r2SCAN predicts that a ruthenium-for-cadmium substitution in zinc-blende CdS (F-43m) (remark: this charge state isn't settled) has a nearest-neighbour distance d_NN of Ru (neighbour: S), charge 0 of 2.44 angstrom and a displacement of Ru from the lattice site in charge state 0 of 0.02 angstrom.
DD-RSH-CAM predicts that the ruthenium interstitial in rhombohedral MoS2 has a nearest-neighbour distance d_NN of Ru (neighbour: S), charge +2 of 2.36 angstrom, a nearest-neighbour distance d_NN of Ru (neighbour: S), charge +1 of 2.32 angstrom, a nearest-neighbour distance d_NN of Ru (neighbour: S), charge 0 of 2.30 angstrom, a nearest-neighbour distance d_NN of Ru (neighbour: S), charge -1 of 2.17 angstrom and a nearest-neighbour distance d_NN of Ru (neighbour: S), charge -2 of 2.18 angstrom.